Relaxed structures from a DFT study of interstitial H near the interface of pseudomorphic In0.5Ga0.5P on GaAs(001)

They can include metastable forms and reference structures, such as a clean host or a free molecule. Learned potentials proposed many of the starting structures, and made any amorphous part.

A periodic cell (As48Ga76HIn20P48, charge -1), relaxed in r2SCAN:
193
Lattice="11.3359 0 0 0 11.3359 0 0 0 33.8213" pbc="T T T"
Ga 2.826 2.841 0.626
Ga 8.494 2.84 0.626
Ga 2.827 8.508 0.626
Ga 8.495 8.509 0.626
Ga 5.661 0.007 0.659
Ga 11.328 0.007 0.659
Ga 5.66 5.675 0.659
Ga 11.329 5.675 0.659
As 1.4 1.444 2.06
As 7.068 1.444 2.06
As 4.256 4.235 2.06
As 9.924 4.235 2.06
As 1.4 7.112 2.06
As 7.068 7.112 2.06
As 4.257 9.902 2.06
As 9.924 9.903 2.06
Ga 2.829 0.005 3.453
Ga 8.497 0.005 3.455
Ga 5.663 2.839 3.495
Ga 11.331 2.839 3.496
Ga 2.829 5.673 3.454
Ga 8.497 5.673 3.454
Ga 5.663 8.507 3.496
Ga 11.331 8.507 3.495
As 4.243 1.412 4.889
As 9.91 1.413 4.891
As 1.418 4.263 4.891
As 7.086 4.263 4.89
As 4.242 7.081 4.891
As 9.91 7.081 4.89
As 1.419 9.93 4.889
As 7.086 9.931 4.891
Ga 5.665 0.004 6.311
Ga 11.334 0.002 6.309
Ga 2.833 2.837 6.306
Ga 8.498 2.838 6.308
Ga 5.665 5.671 6.311
Ga 11.333 5.672 6.312
Ga 2.831 8.506 6.308
Ga 8.5 8.506 6.307
As 1.417 1.419 7.719
As 7.083 1.421 7.724
As 4.251 4.25 7.722
As 9.918 4.253 7.723
As 1.415 7.089 7.724
As 7.083 7.089 7.721
As 4.25 9.92 7.723
As 9.92 9.919 7.722
Ga 2.833 0.003 9.145
Ga 8.504 0.003 9.142
Ga 0.002 2.833 9.138
Ga 5.667 2.836 9.146
Ga 2.833 5.668 9.142
Ga 8.5 5.672 9.145
Ga 0 8.504 9.146
Ga 5.668 8.504 9.141
As 4.251 1.42 10.558
As 9.926 1.42 10.551
As 1.417 4.245 10.551
As 7.085 4.251 10.558
As 4.253 7.086 10.55
As 9.92 7.087 10.558
As 1.417 9.92 10.557
As 7.087 9.918 10.55
Ga 0.002 0.004 11.98
Ga 5.674 -0.001 11.972
Ga 2.833 2.835 11.984
Ga 8.514 2.838 11.976
Ga -0.001 5.658 11.971
Ga 5.667 5.671 11.978
Ga 2.838 8.499 11.976
Ga 8.502 8.506 11.982
As 1.424 1.409 13.396
As 7.105 1.41 13.374
As 4.247 4.26 13.389
As 9.918 4.258 13.398
As 1.424 7.065 13.373
As 7.093 7.077 13.39
As 4.253 9.923 13.379
As 9.916 9.929 13.39
Ga 8.507 0.009 14.836
Ga 0.005 2.833 14.808
Ga 5.686 2.832 14.775
Ga 2.829 5.668 14.835
Ga 8.503 5.671 14.844
Ga 0.006 8.487 14.775
Ga 5.671 8.503 14.791
Ga 2.844 11.328 14.835
As 4.293 1.441 16.19
As 9.911 1.459 16.239
As 7.071 4.233 16.225
As 1.389 4.254 16.236
As 4.267 7.101 16.218
As 9.929 7.115 16.226
As 1.407 9.868 16.191
As 7.083 9.897 16.218
Ga 5.676 0.005 17.618
Ga 2.881 2.886 17.624
Ga 5.674 5.68 17.632
Ga 11.292 11.296 17.593
Ga 8.502 2.87 17.689
Ga 11.302 5.672 17.654
Ga 2.832 8.496 17.652
Ga 8.497 8.506 17.668
H 2.666 0.185 17.845
P 1.745 1.071 18.676
P 4.198 10.003 18.922
P 7.139 1.341 18.956
P 9.855 4.347 18.995
P 4.193 4.369 18.966
P 1.468 7.003 18.957
P 7.136 7.013 18.96
P 9.836 10.016 18.97
In 0.119 2.684 20.169
In 5.656 8.515 20.349
Ga 8.498 0.031 20.424
In 5.653 2.837 20.366
Ga 2.809 5.67 20.423
Ga 8.493 5.679 20.388
In 11.333 8.516 20.367
Ga 2.868 11.3 20.446
P 4.113 1.45 21.824
P 9.793 1.492 21.776
P 1.502 4.215 21.769
P 7.199 4.247 21.797
P 4.109 7.119 21.801
P 9.779 7.115 21.798
P 1.525 9.911 21.829
P 7.198 9.913 21.8
In 5.663 0.012 23.215
In 11.296 0.041 23.188
Ga 8.492 2.835 23.217
Ga 2.804 2.871 23.219
In 5.652 5.679 23.196
In 11.331 5.658 23.177
Ga 2.816 8.503 23.241
Ga 8.492 8.518 23.224
P 1.521 1.43 24.633
P 4.118 4.267 24.64
P 9.786 4.264 24.632
P 1.512 7.085 24.641
P 7.191 7.095 24.634
P 4.119 9.93 24.642
P 9.788 9.938 24.638
P 7.188 1.43 24.652
Ga 2.817 0.014 26.044
Ga 2.818 5.68 26.048
Ga 8.492 5.678 26.042
Ga 8.487 0.011 26.051
In 5.648 2.846 26.06
In 11.321 2.847 26.051
In 5.657 8.511 26.057
In 11.322 8.516 26.052
P 4.117 1.417 27.481
P 9.792 1.418 27.478
P 1.52 4.27 27.477
P 7.19 4.272 27.475
P 4.122 7.084 27.478
P 9.789 7.086 27.474
P 1.521 9.94 27.477
P 7.189 9.938 27.479
In 5.655 0.011 28.916
In 11.324 0.011 28.918
Ga 2.818 2.844 28.87
Ga 8.491 2.845 28.866
In 5.657 5.677 28.916
In 11.323 5.679 28.914
Ga 2.822 8.513 28.867
Ga 8.49 8.51 28.868
P 1.536 1.451 30.318
P 7.206 1.451 30.313
P 4.109 4.234 30.314
P 9.777 4.235 30.314
P 1.538 7.119 30.313
P 7.206 7.118 30.316
P 4.109 9.902 30.315
P 9.777 9.902 30.314
Ga 2.824 0.008 31.707
Ga 8.492 0.008 31.705
In 5.658 2.842 31.75
Ga 2.824 5.676 31.705
Ga 8.492 5.676 31.706
In 11.324 2.843 31.751
In 5.658 8.51 31.751
In 11.326 8.51 31.75
P 4.182 1.334 33.156
P 9.849 1.334 33.155
P 1.47 4.348 33.155
P 7.138 4.347 33.156
P 4.181 7.002 33.155
P 9.85 7.002 33.155
P 1.47 10.015 33.156
P 7.138 10.016 33.155

A periodic cell (As48Ga76HIn20P48, net moment 1 μB), relaxed in r2SCAN:
193
Lattice="11.3359 0 0 0 11.3359 0 0 0 33.8213" pbc="T T T"
Ga 2.83 2.838 0.62
Ga 8.499 2.838 0.62
Ga 2.831 8.505 0.62
Ga 8.498 8.506 0.62
Ga 5.665 0.004 0.654
Ga 11.332 0.004 0.653
Ga 5.665 5.672 0.653
Ga 11.333 5.672 0.654
As 1.403 1.442 2.054
As 7.072 1.441 2.054
As 4.26 4.232 2.054
As 9.928 4.232 2.054
As 1.404 7.109 2.054
As 7.071 7.109 2.054
As 4.26 9.9 2.054
As 9.928 9.9 2.054
Ga 2.832 0.002 3.444
Ga 8.501 0.003 3.446
Ga 2.832 5.67 3.446
Ga 8.5 5.67 3.445
Ga 5.667 2.837 3.486
Ga 11.335 2.837 3.488
Ga 5.666 8.504 3.487
Ga 11.334 8.505 3.487
As 4.245 1.41 4.88
As 9.913 1.411 4.883
As 1.422 4.26 4.884
As 7.089 4.261 4.882
As 4.245 7.079 4.883
As 9.914 7.078 4.881
As 1.421 9.929 4.882
As 7.089 9.929 4.882
Ga 0 0.002 6.301
Ga 5.667 0.002 6.298
Ga 2.836 2.833 6.297
Ga 8.502 2.836 6.297
Ga -0.001 5.67 6.3
Ga 5.668 5.669 6.3
Ga 2.833 8.504 6.297
Ga 8.502 8.503 6.295
As 1.418 1.418 7.714
As 7.083 1.42 7.712
As 4.253 4.248 7.713
As 9.92 4.251 7.713
As 1.416 7.088 7.713
As 7.086 7.087 7.713
As 4.252 9.92 7.712
As 9.92 9.918 7.712
Ga 8.501 0 9.128
Ga 0.004 2.836 9.13
Ga 5.672 2.836 9.134
Ga 2.833 5.666 9.129
Ga 8.503 5.669 9.133
Ga 0.001 8.503 9.133
Ga 5.67 8.504 9.128
Ga 2.835 11.334 9.135
As 4.251 1.423 10.545
As 9.921 1.418 10.535
As 1.415 4.252 10.547
As 4.255 7.084 10.535
As 9.92 7.089 10.547
As 1.417 9.914 10.549
As 7.086 9.917 10.544
As 7.091 4.25 10.55
Ga 5.669 0.003 11.96
Ga 11.331 0.001 11.96
Ga 2.835 2.837 11.972
Ga 8.521 2.835 11.969
Ga -0.001 5.67 11.973
Ga 5.669 5.673 11.961
Ga 2.836 8.485 11.965
Ga 8.503 8.503 11.973
As 1.402 1.42 13.368
As 7.103 1.409 13.364
As 4.239 4.28 13.373
As 9.924 4.261 13.392
As 1.423 7.07 13.389
As 7.09 7.078 13.38
As 4.248 9.916 13.359
As 9.914 9.929 13.379
Ga 5.681 2.855 14.745
Ga 8.502 0.003 14.828
Ga 0.046 2.873 14.825
Ga 8.501 5.665 14.833
Ga 0.002 8.5 14.786
Ga 5.67 8.51 14.782
Ga 2.81 11.321 14.778
Ga 2.805 5.634 14.867
As 4.29 1.399 16.094
As 9.929 1.454 16.197
As 7.062 4.236 16.218
As 4.253 7.122 16.197
As 9.947 7.09 16.214
As 1.399 9.906 16.21
As 7.085 9.89 16.214
As 1.498 4.15 16.306
Ga 5.654 0.024 17.612
Ga 0.042 5.634 17.614
Ga 5.668 5.713 17.615
Ga 11.3 11.333 17.611
Ga 8.506 2.839 17.654
Ga 2.833 8.511 17.656
Ga 8.511 8.494 17.66
Ga 3.194 2.504 18.013
P 7.146 1.346 18.935
H 4.217 1.582 18.935
P 9.853 4.357 18.94
P 1.453 7.027 18.945
P 7.141 7.021 18.95
P 4.178 10.023 18.937
P 9.844 10.006 18.946
P 1.381 1.294 18.984
P 4.214 4.458 18.982
In 5.619 2.83 20.344
Ga 2.807 0.012 20.4
Ga 8.493 0.017 20.387
In 11.306 2.856 20.375
Ga 2.82 5.726 20.402
Ga 8.486 5.671 20.396
In 5.653 8.524 20.36
In 11.322 8.518 20.374
P 4.096 1.442 21.821
P 9.774 1.441 21.803
P 7.206 4.227 21.788
P 1.544 4.252 21.786
P 4.117 7.13 21.811
P 9.775 7.108 21.792
P 1.538 9.899 21.813
P 7.202 9.922 21.79
In 5.655 0.013 23.211
In 11.327 0.006 23.204
Ga 2.82 2.846 23.239
Ga 8.49 2.847 23.231
In 5.667 5.668 23.191
In 11.328 5.676 23.199
Ga 2.823 8.511 23.247
Ga 8.488 8.512 23.224
P 1.517 1.428 24.641
P 7.194 1.427 24.639
P 4.126 4.267 24.634
P 9.796 4.261 24.636
P 1.523 7.087 24.641
P 7.191 7.093 24.63
P 4.125 9.931 24.645
P 9.789 9.928 24.633
Ga 8.492 0.008 26.05
Ga 8.494 5.678 26.045
Ga 2.823 0.013 26.051
In 5.657 2.845 26.06
In 11.323 2.844 26.067
Ga 2.826 5.675 26.052
In 5.66 8.508 26.063
In 11.325 8.511 26.06
P 4.126 1.415 27.475
P 9.792 1.411 27.476
P 1.528 4.269 27.477
P 7.195 4.271 27.471
P 4.127 7.08 27.476
P 9.793 7.081 27.473
P 1.525 9.938 27.473
P 7.195 9.937 27.474
In 5.661 0.007 28.917
In 11.329 0.007 28.919
Ga 2.827 2.841 28.871
Ga 8.493 2.841 28.868
In 5.662 5.674 28.919
In 11.329 5.676 28.918
Ga 2.826 8.51 28.868
Ga 8.495 8.508 28.869
P 1.543 1.448 30.311
P 7.21 1.449 30.311
P 4.115 4.231 30.312
P 9.782 4.231 30.309
P 1.542 7.117 30.31
P 7.211 7.116 30.311
P 4.114 9.899 30.31
P 9.782 9.898 30.311
Ga 2.829 0.005 31.704
Ga 8.497 0.005 31.703
In 11.33 2.84 31.748
Ga 2.829 5.674 31.703
Ga 8.497 5.673 31.703
In 5.662 8.508 31.748
In 11.331 8.507 31.749
In 5.663 2.839 31.75
P 9.854 1.331 33.15
P 4.186 1.331 33.151
P 1.474 4.345 33.15
P 7.143 4.345 33.151
P 4.186 6.999 33.15
P 9.854 6.999 33.151
P 1.475 10.013 33.151
P 7.142 10.013 33.15

A periodic cell (As48Ga76HIn20P48, charge -1), relaxed in r2SCAN:
193
Lattice="11.3359 0 0 0 11.3359 0 0 0 33.8213" pbc="T T T"
Ga 2.834 2.833 0.626
Ga 8.502 2.833 0.626
Ga 2.834 8.501 0.626
Ga 8.502 8.501 0.626
Ga -0.001 -0.001 0.66
Ga 0 5.667 0.659
Ga 5.668 5.667 0.659
Ga 5.668 11.335 0.659
As 1.405 1.438 2.059
As 7.074 1.438 2.059
As 4.262 4.229 2.059
As 9.93 4.229 2.059
As 1.406 7.106 2.059
As 7.073 7.106 2.059
As 4.262 9.896 2.059
As 9.93 9.897 2.059
Ga 2.833 -0.001 3.454
Ga 8.502 -0.001 3.455
Ga 0 2.834 3.497
Ga 5.668 2.834 3.495
Ga 2.834 5.668 3.455
Ga 8.502 5.667 3.454
Ga 0 8.502 3.496
Ga 5.668 8.502 3.497
As 4.245 1.409 4.887
As 9.914 1.409 4.89
As 1.422 4.259 4.89
As 7.09 4.259 4.889
As 4.246 7.077 4.89
As 9.914 7.077 4.888
As 1.422 9.927 4.889
As 7.089 9.927 4.891
Ga 0 0 6.312
Ga 5.666 0.002 6.311
Ga 2.835 2.833 6.307
Ga 8.502 2.834 6.308
Ga -0.001 5.669 6.311
Ga 5.669 5.669 6.312
Ga 2.834 8.502 6.308
Ga 8.503 8.501 6.308
As 1.417 1.419 7.722
As 7.082 1.42 7.721
As 4.252 4.249 7.721
As 9.919 4.251 7.722
As 1.416 7.087 7.721
As 7.085 7.087 7.723
As 4.251 9.92 7.722
As 9.92 9.917 7.723
Ga 2.832 0 9.147
Ga 0.001 2.835 9.142
Ga 5.67 2.837 9.146
Ga 2.834 5.668 9.142
Ga 8.502 5.668 9.148
Ga 0.002 8.503 9.146
Ga 5.671 8.507 9.142
Ga 8.497 11.334 9.142
As 9.915 1.42 10.545
As 4.252 7.091 10.546
As 4.255 1.419 10.553
As 1.416 4.251 10.554
As 7.084 4.253 10.561
As 9.92 7.089 10.556
As 1.414 9.918 10.56
As 7.085 9.917 10.559
Ga 5.668 0.004 11.981
Ga 2.837 2.835 11.975
Ga 8.504 2.829 11.981
Ga 0 5.67 11.978
Ga 5.671 5.687 11.976
Ga 2.841 8.501 11.979
Ga 8.505 8.501 11.989
Ga 11.317 11.335 11.973
As 1.41 1.41 13.367
As 7.108 1.397 13.39
As 4.247 4.274 13.373
As 9.914 4.259 13.388
As 1.425 7.078 13.387
As 7.087 7.089 13.4
As 4.263 9.909 13.386
As 9.902 9.934 13.4
Ga 0.009 2.839 14.787
Ga 5.684 2.847 14.751
Ga 2.832 5.667 14.836
Ga 8.501 5.671 14.832
Ga 11.332 8.504 14.785
Ga 5.73 8.558 14.841
Ga 2.821 11.319 14.784
Ga 8.453 11.283 14.888
As 4.218 1.474 16.106
As 9.939 1.431 16.196
As 1.399 4.237 16.23
As 7.076 4.225 16.223
As 4.276 7.114 16.197
As 9.917 7.124 16.219
As 1.409 9.896 16.214
As 6.957 10.018 16.348
Ga 0.002 0.006 17.621
Ga 2.865 2.817 17.65
Ga 8.547 2.841 17.645
Ga 5.667 5.681 17.62
Ga 11.326 5.682 17.611
Ga 2.828 8.472 17.643
Ga 8.456 8.554 17.604
Ga 5.341 0.365 17.961
P 1.481 1.325 18.942
H 4.418 1.405 18.934
P 4.197 4.358 18.941
P 1.465 6.992 18.948
P 7.159 7.001 18.935
P 9.879 9.986 18.938
P 7.262 1.363 18.979
P 9.877 4.347 18.95
P 4.145 9.926 18.985
In 5.632 2.776 20.317
In 0.013 2.829 20.351
Ga 2.841 5.673 20.378
Ga 8.491 5.656 20.384
In 0.003 8.496 20.361
In 5.684 8.48 20.359
Ga 2.836 11.323 20.392
Ga 8.558 11.328 20.387
P 4.111 1.42 21.83
P 9.812 1.436 21.808
P 1.558 4.232 21.792
P 7.193 4.221 21.779
P 4.124 7.096 21.802
P 9.785 7.093 21.789
P 1.531 9.899 21.814
P 7.224 9.908 21.784
Ga 2.836 2.829 23.237
Ga 8.495 2.843 23.206
In 0.001 5.662 23.187
In 5.674 5.656 23.193
Ga 2.829 8.499 23.222
Ga 8.499 8.5 23.214
In 0.001 11.332 23.217
In 5.673 11.33 23.202
P 7.209 1.416 24.632
P 9.802 4.25 24.63
P 4.135 4.253 24.642
P 1.533 7.077 24.634
P 7.201 7.083 24.633
P 4.136 9.912 24.638
P 9.794 9.915 24.64
P 1.532 1.416 24.651
Ga 2.833 5.666 26.047
Ga 8.503 5.667 26.038
Ga 2.839 11.332 26.047
Ga 8.499 11.335 26.046
In 5.671 2.829 26.053
In 11.329 2.834 26.06
In -0.001 8.497 26.053
In 5.668 8.496 26.058
P 4.137 1.404 27.476
P 9.799 1.403 27.478
P 1.532 4.26 27.477
P 7.204 4.26 27.471
P 4.133 7.07 27.478
P 9.801 7.071 27.474
P 1.534 9.926 27.473
P 7.199 9.928 27.476
Ga 2.834 2.832 28.866
Ga 8.5 2.833 28.868
In -0.001 5.667 28.918
In 5.669 5.664 28.915
Ga 2.833 8.5 28.868
Ga 8.502 8.5 28.866
In 0.001 11.333 28.915
In 5.668 11.334 28.919
P 1.548 1.44 30.312
P 7.216 1.442 30.314
P 4.12 4.223 30.313
P 9.787 4.224 30.313
P 1.548 7.109 30.314
P 7.216 7.108 30.312
P 4.118 9.891 30.314
P 9.788 9.891 30.312
Ga 2.834 5.666 31.705
Ga 8.502 5.667 31.706
Ga 2.833 11.334 31.706
Ga 8.502 11.335 31.706
In 0 2.832 31.75
In 5.667 2.833 31.752
In -0.001 8.501 31.752
In 5.668 8.5 31.75
P 4.189 1.325 33.155
P 9.858 1.326 33.154
P 1.478 4.34 33.153
P 7.146 4.34 33.154
P 4.189 6.994 33.154
P 9.857 6.994 33.154
P 1.478 10.008 33.154
P 7.146 10.008 33.153

A periodic cell (As48Ga76HIn20P48, charge -1), relaxed in r2SCAN:
193
Lattice="11.3359 0 0 0 11.3359 0 0 0 33.8213" pbc="T T T"
Ga 2.836 2.83 0.626
Ga 8.504 2.83 0.626
Ga 2.836 8.498 0.626
Ga 8.505 8.498 0.626
Ga 0.003 5.664 0.659
Ga 5.67 5.664 0.659
Ga 0.002 11.332 0.659
Ga 5.671 11.331 0.659
As 1.407 1.436 2.06
As 7.075 1.436 2.06
As 4.263 4.227 2.06
As 9.931 4.226 2.06
As 1.407 7.104 2.06
As 7.075 7.104 2.06
As 4.263 9.894 2.06
As 9.931 9.895 2.06
Ga 0.001 2.832 3.496
Ga 5.669 2.832 3.495
Ga 2.835 5.666 3.454
Ga 8.502 5.666 3.454
Ga 0.001 8.5 3.495
Ga 5.669 8.5 3.496
Ga 2.834 11.334 3.453
Ga 8.503 11.334 3.455
As 4.245 1.409 4.889
As 9.914 1.408 4.891
As 1.422 4.258 4.891
As 7.089 4.258 4.889
As 4.246 7.076 4.891
As 9.914 7.076 4.889
As 1.421 9.926 4.889
As 7.09 9.926 4.891
Ga 0 -0.001 6.311
Ga 5.667 0.001 6.309
Ga 2.834 2.834 6.308
Ga 8.501 2.834 6.307
Ga 0 5.668 6.311
Ga 5.668 5.667 6.312
Ga 2.832 8.502 6.306
Ga 8.502 8.501 6.308
As 1.416 1.418 7.723
As 7.081 1.42 7.722
As 4.251 4.25 7.724
As 9.918 4.25 7.721
As 1.414 7.089 7.722
As 7.084 7.086 7.723
As 4.249 9.92 7.719
As 9.919 9.917 7.724
Ga 2.833 0.001 9.145
Ga 8.498 0.001 9.142
Ga 5.667 2.835 9.146
Ga 11.335 2.835 9.141
Ga 2.833 5.671 9.142
Ga 8.502 5.668 9.145
Ga -0.001 8.503 9.147
Ga 5.665 8.506 9.138
As 4.25 1.418 10.557
As 9.916 1.421 10.55
As 1.414 4.253 10.55
As 7.084 4.251 10.558
As 4.25 7.093 10.551
As 9.918 7.087 10.558
As 1.416 9.918 10.558
As 7.078 9.918 10.552
Ga 11.33 0.003 11.972
Ga 2.831 2.839 11.976
Ga 8.502 2.833 11.982
Ga 0.002 5.668 11.978
Ga 5.669 5.68 11.972
Ga 2.835 8.504 11.984
Ga 8.491 8.501 11.976
Ga 5.667 11.335 11.98
As 1.416 1.414 13.379
As 7.089 1.409 13.39
As 4.246 4.272 13.373
As 9.912 4.261 13.39
As 1.422 7.077 13.39
As 7.087 7.08 13.398
As 4.245 9.928 13.396
As 9.901 9.927 13.375
Ga 2.827 0.01 14.835
Ga -0.001 2.835 14.791
Ga 5.664 2.85 14.776
Ga 2.841 5.669 14.835
Ga 8.503 5.667 14.845
Ga 5.665 8.505 14.808
Ga 11.321 8.506 14.777
Ga 8.5 11.329 14.836
As 9.924 1.44 16.219
As 4.264 1.469 16.192
As 1.404 4.236 16.218
As 7.077 4.222 16.226
As 4.282 7.082 16.237
As 9.936 7.104 16.226
As 1.379 9.896 16.191
As 7.096 9.878 16.238
Ga 5.716 0.041 17.593
Ga 11.333 5.657 17.632
Ga 2.79 8.45 17.625
Ga 11.332 11.332 17.619
Ga 2.839 2.84 17.652
Ga 8.51 2.831 17.668
Ga 5.705 5.665 17.655
Ga 8.505 8.467 17.689
H 3.009 11.15 17.844
P 3.929 10.264 18.677
P 1.474 1.333 18.923
P 7.171 1.321 18.97
P 4.203 4.333 18.957
P 9.872 4.323 18.961
P 1.478 6.967 18.966
P 7.151 6.99 18.995
P 9.869 9.996 18.956
In 5.553 8.652 20.17
In 0.016 2.82 20.349
Ga 2.804 0.035 20.447
In 5.673 2.819 20.367
Ga 2.862 5.666 20.423
Ga 8.514 5.658 20.388
In 0.018 8.499 20.366
Ga 8.509 11.306 20.424
P 4.145 1.425 21.83
P 9.809 1.423 21.801
P 1.562 4.217 21.801
P 7.227 4.221 21.798
P 4.168 7.122 21.769
P 9.807 7.09 21.797
P 7.213 9.845 21.776
P 1.558 9.887 21.825
Ga 2.854 2.832 23.242
Ga 8.514 2.818 23.224
In 0.018 5.656 23.196
In 5.675 5.678 23.176
Ga 2.865 8.465 23.219
Ga 8.514 8.501 23.217
In 0.006 11.323 23.216
In 5.709 11.294 23.19
P 1.549 1.407 24.642
P 7.217 1.398 24.638
P 9.814 4.242 24.634
P 4.157 4.251 24.642
P 1.55 7.069 24.64
P 7.218 7.072 24.631
P 4.147 9.906 24.634
P 9.816 9.906 24.653
Ga 2.849 5.655 26.048
Ga 8.512 5.659 26.041
Ga 2.851 11.322 26.045
In 0.01 2.824 26.057
In 5.681 2.819 26.052
In 0.02 8.489 26.06
In 5.682 8.487 26.052
Ga 8.516 11.324 26.051
P 4.146 1.397 27.477
P 9.813 1.398 27.48
P 1.544 4.252 27.477
P 7.213 4.251 27.474
P 4.146 7.066 27.478
P 9.812 7.065 27.475
P 1.55 9.92 27.481
P 7.21 9.919 27.478
Ga 2.842 2.823 28.867
Ga 8.51 2.826 28.868
In 0.007 5.659 28.916
In 5.678 5.656 28.915
Ga 2.846 8.493 28.871
Ga 8.51 8.492 28.866
In 0.01 11.325 28.916
In 5.676 11.325 28.918
P 1.555 1.435 30.315
P 7.222 1.435 30.314
P 4.125 4.218 30.314
P 9.793 4.219 30.316
P 1.555 7.103 30.314
P 7.223 7.102 30.314
P 4.127 9.886 30.318
P 9.793 9.886 30.314
Ga 2.839 5.661 31.705
Ga 8.507 5.661 31.706
In 0.005 8.495 31.75
Ga 2.839 11.329 31.707
Ga 8.507 11.329 31.705
In 0.005 2.826 31.75
In 5.673 2.826 31.75
In 5.675 8.493 31.751
P 4.193 1.322 33.156
P 9.86 1.322 33.155
P 1.481 4.336 33.155
P 7.149 4.336 33.155
P 4.192 6.99 33.155
P 9.861 6.99 33.156
P 1.48 10.004 33.155
P 7.15 10.004 33.155

A periodic cell (As48Ga76HIn20P48, charge -1), relaxed in r2SCAN:
193
Lattice="11.3359 0 0 0 11.3359 0 0 0 33.8213" pbc="T T T"
Ga 2.83 2.835 0.629
Ga 8.499 2.835 0.625
Ga 2.83 8.502 0.625
Ga 8.498 8.503 0.629
Ga 5.664 0.001 0.661
Ga 11.332 0.001 0.661
Ga 5.664 5.669 0.661
Ga 11.332 5.669 0.661
As 1.404 1.436 2.059
As 7.075 1.436 2.054
As 4.261 4.227 2.059
As 9.929 4.226 2.056
As 1.405 7.105 2.056
As 7.071 7.104 2.059
As 4.261 9.892 2.054
As 9.929 9.896 2.059
Ga 2.833 11.327 3.449
Ga 5.671 2.829 3.491
Ga 11.333 2.83 3.495
Ga 2.832 5.665 3.454
Ga 8.5 5.662 3.451
Ga 0.001 8.498 3.493
Ga 5.665 8.498 3.496
Ga 8.501 11.333 3.454
As 4.256 1.393 4.873
As 9.915 1.403 4.888
As 1.424 4.251 4.884
As 7.093 4.25 4.886
As 4.246 7.07 4.888
As 9.917 7.068 4.879
As 1.424 9.918 4.886
As 7.089 9.921 4.883
Ga 2.846 2.814 6.282
Ga 8.502 2.825 6.31
Ga 0 5.66 6.305
Ga 5.669 5.657 6.307
Ga 2.835 8.493 6.31
Ga 8.503 8.492 6.293
Ga 0.003 11.327 6.307
Ga 5.67 11.326 6.311
As 1.439 1.405 7.7
As 7.085 1.406 7.722
As 4.257 4.219 7.7
As 9.925 4.242 7.718
As 1.416 7.073 7.718
As 7.091 7.078 7.707
As 4.255 9.907 7.723
As 9.919 9.903 7.706
Ga 0.031 2.824 9.114
Ga 5.669 2.82 9.148
Ga 2.834 5.627 9.114
Ga 8.502 5.663 9.137
Ga 5.678 8.485 9.136
Ga 11.33 8.492 9.136
Ga 2.839 11.326 9.148
Ga 8.506 11.316 9.136
As 9.969 1.394 10.502
As 7.098 4.237 10.546
As 4.267 7.023 10.504
As 1.417 9.894 10.543
As 4.256 1.405 10.566
As 1.418 4.237 10.556
As 9.921 7.075 10.555
As 7.086 9.904 10.552
Ga 8.567 2.811 11.91
Ga 2.849 8.428 11.906
Ga 2.834 2.823 11.989
Ga 5.671 5.645 11.976
Ga -0.001 5.659 11.984
Ga 8.502 8.49 11.981
Ga 0.008 11.321 11.97
Ga 5.676 11.318 12
As 7.162 1.437 13.311
As 4.204 9.849 13.31
As 1.4 1.415 13.399
As 4.23 4.263 13.406
As 9.907 4.251 13.387
As 1.423 7.072 13.383
As 7.08 7.069 13.393
As 9.912 9.923 13.39
Ga 5.71 2.838 14.737
Ga 11.323 2.846 14.811
Ga 8.485 5.655 14.837
Ga 5.66 8.527 14.779
Ga 11.334 8.497 14.787
Ga 2.803 11.278 14.776
Ga 8.472 11.332 14.823
Ga 2.815 5.674 14.855
As 4.897 0.759 15.56
As 9.906 1.442 16.227
As 7.036 4.239 16.243
As 4.254 7.128 16.229
As 9.943 7.082 16.219
As 7.123 9.836 16.248
As 1.378 9.908 16.236
As 1.378 4.251 16.256
H 3.791 2.159 16.916
Ga 11.319 0.028 17.646
Ga 11.326 5.678 17.636
Ga 5.703 11.295 17.642
Ga 8.479 2.845 17.661
Ga 5.64 5.694 17.657
Ga 2.82 8.523 17.663
Ga 8.54 8.466 17.651
Ga 2.782 2.949 17.773
P 1.427 1.37 18.995
P 7.113 1.358 18.97
P 4.159 4.438 19.044
P 9.838 4.353 18.965
P 1.453 7.029 18.971
P 7.135 7.018 18.97
P 4.169 10.031 18.968
P 9.847 10.021 18.965
Ga 2.801 0.033 20.398
Ga 8.482 0.025 20.395
In 5.633 2.872 20.371
In 11.298 2.859 20.396
Ga 8.479 5.682 20.402
In 5.65 8.527 20.369
In 11.319 8.533 20.379
Ga 2.815 5.747 20.45
P 4.1 1.456 21.808
P 9.758 1.451 21.825
P 1.525 4.267 21.816
P 7.196 4.251 21.816
P 9.772 7.12 21.807
P 4.111 7.159 21.848
P 1.532 9.929 21.817
P 7.198 9.926 21.806
In 5.65 0.024 23.205
In 11.317 0.023 23.212
Ga 2.814 2.859 23.234
Ga 8.476 2.851 23.245
In 5.653 5.69 23.213
In 11.316 5.693 23.217
Ga 8.486 8.521 23.231
Ga 2.821 8.548 23.259
P 1.519 1.438 24.648
P 4.118 4.271 24.648
P 7.19 7.104 24.649
P 9.786 9.937 24.646
P 7.181 1.432 24.655
P 9.784 4.271 24.65
P 1.52 7.109 24.651
P 4.124 9.956 24.663
Ga 2.819 0.028 26.064
Ga 8.487 0.015 26.057
In 5.649 2.853 26.071
In 11.32 2.853 26.069
Ga 2.819 5.687 26.056
Ga 8.487 5.686 26.058
In 5.655 8.521 26.07
In 11.32 8.521 26.071
P 4.122 1.425 27.491
P 9.79 1.419 27.483
P 1.523 4.277 27.484
P 7.19 4.277 27.485
P 4.123 7.088 27.483
P 9.79 7.088 27.486
P 1.522 9.947 27.485
P 7.192 9.943 27.487
In 5.657 0.013 28.927
In 11.324 0.014 28.927
Ga 2.821 2.85 28.879
Ga 8.491 2.846 28.875
In 5.656 5.681 28.926
In 11.325 5.681 28.927
Ga 2.823 8.515 28.875
Ga 8.491 8.513 28.878
P 1.54 1.452 30.319
P 7.209 1.452 30.319
P 4.112 4.235 30.32
P 9.78 4.233 30.318
P 1.541 7.12 30.318
P 7.209 7.119 30.319
P 4.112 9.901 30.318
P 9.78 9.901 30.319
Ga 2.826 0.007 31.711
Ga 8.495 0.006 31.711
Ga 2.827 5.675 31.712
Ga 8.495 5.674 31.711
In 5.66 2.841 31.757
In 11.328 2.841 31.757
In 5.66 8.509 31.757
In 11.328 8.509 31.757
P 4.185 1.33 33.156
P 9.854 1.329 33.154
P 1.474 4.344 33.156
P 7.142 4.344 33.156
P 4.186 6.997 33.155
P 9.853 6.997 33.156
P 1.474 10.012 33.156
P 7.142 10.012 33.156
